Simulation summary

DFT (PBEsol) gives a freestanding sheet of ReWO6 a density of states within about 0.2 eV of the Fermi level of 0.351 states/eV per atom.
DFT-LDA gives CoLaC2 [P4/nmm, tetragonal] a density of states within about 0.2 eV of the Fermi level of 0.278 states/eV per atom.